DFT results

r2SCAN + Boltzmann transport predicts that L21 AgAuZn2 (remark: this method missed its lab check) has a phonon-limited resistivity at 295 K of 6.49 μΩ cm, a phonon-limited resistivity at 373 K of 8.24 μΩ cm and a phonon-limited resistivity at 673 K of 15.0 μΩ cm.